DFT results

Formula & Theory & Remark & Nearest-neighbour distance to Se at the preferred adsorption site [angstrom] & Perpendicular height over the clean surface's highest atom, in the most favorable site [angstrom] & Bader charge in the most favourable adsorption site [e] & Adatom spin moment magnitude (Hirshfeld) at the preferred adsorption site [μB] \\
\hline
single Al adatom on a MoSe2 monolayer & r²SCAN+rVV10 & - & 2.60 & 1.80 & 0.93 & 0.02 \\
a single Au adatom on monolayer 1T-HfSe2 & r²SCAN+rVV10 & may depend on the cell and k-mesh & 2.49 & 0.48 & -0.22 & 0.02 \\